Zn2Si (space group Fm-3m), -2% biaxial strain in the (001) plane | OFR2 | density of states within about 0.2 eV of the Fermi level 0.209 states/eV per atom | mean Fermi velocity 9.777 10⁵ m/s | energy relative to the unstrained cell 3.642 meV/atom | mean in-plane stress, positive in tension -2.118 GPa
Ba3In2O6 (space group I4/mmm), +1.5% shear strain between [110] and [001] | DFT-HSE06 | lowest optical phonon at the zone centre (negative if imaginary) 57.59 cm⁻¹
Heusler LiAg₂In | LDA (VWN) | density of states within about 0.2 eV of the Fermi level 0.279 states/eV per atom | mean Fermi velocity 12.37 10⁵ m/s
Nb₄Ag₃ (space group P6/mmm) | MACE-MPA-0 (machine-learned potential) | energy of formation 0.30 eV/atom
CaAgO₂ (space group C2/m) | BEEF-vdW | energy of formation -1.64 eV/atom
HfGeN2O (space group I4mm) | MACE-MPA-0 (machine-learned potential) | volume 15.5 Å³/atom
ThSe₂Cl₂ (space group C2/m) | r²SCAN+D3(BJ) | mean electron mass 0.46 m_e
fluorite CaF₂, +2% uniaxial strain parallel to [110] | SevenNet-l3i5 (machine-learned potential) | energy relative to the unstrained cell 1.423 meV/atom | uniaxial stress, positive in tension 1.626 GPa
ordered Hf₀.₅Ti₀.₅SSe (space group C2/m) | DFT-r2SCAN | computed smallest direct gap 0.197 eV
MgCu₂GeTe₄ (space group I4̄2m), external pressure of 8 GPa | DFT-r2SCAN (remark: without LO-TO splitting) | top optical phonon 312 cm-1
YScAg₂Ge₂ (space group P3m1) | DFT-r2SCAN | density of states within about 0.2 eV of the Fermi level 0.157 states/eV per atom
Ag₂ZnSiTe₄ (space group I4̄) | DFT-r2SCAN | lowest optical phonon at the zone centre (negative if imaginary) 28.03 cm⁻¹